DFT results

m-hafnium oxide, pair made of a Sr-for-Hf substitution and a Nb-for-Hf substitution, charge 0, spin 1/2, about C1 symmetry, nucleus: Nb with 7 O at 1.83 to 2.27 Å, part of the defect, 3.87 Å from the atom with the most spin by r2SCAN on HSE06 geometries (remark: this charge is never the stable one) → net spin on the atom (in its Voronoi cell) 0.000 electrons
4H-silicon carbide, interstitial Mo atom, 4H polytype, charge +1, spin 1/2, about C3v symmetry, nucleus: Mo with 6 Si at 2.19 to 2.57 Å and 6 C at 2.19 to 2.31 Å, part of the defect and with the most spin by r2SCAN on HSE06 geometries → net spin on the atom (in its Voronoi cell) 0.584 electrons